| Formula | Symmetry | System | Functional | Calculated energy band gap [eV] |
|---|---|---|---|---|
| Cu2NiSc3 | Cmmm | at p = 6 GPa | LDA | 0.0 |